First-principles data

transition-state theory on optB88-vdW//r2SCAN+rVV10 run on amorphous SiO2 with 4.1 OH per nm², bis(ethylcyclopentadienyl)ruthenium adsorbed on a full inhibitor layer of 1,3-dimethylimidazol-2-ylidene (bound by IMe + H* → C5H9N2*; 0.7 per nm²), 1.45 nm² cell (remark: not checked against measurements; one patch of a glass that a learned potential made; the slab has a lower form; with estimated vibrations) finished: Arrhenius activation energy E_a,des for desorption of the intact molecule, T = 250 °C = 1.20 eV, log10 of the molecular desorption rate constant in s⁻¹ at 150 °C = 3.9, log10 of the molecular desorption rate constant in s⁻¹ at 250 °C = 6.7, log10 of the molecular desorption rate constant in s⁻¹ at 350 °C = 8.5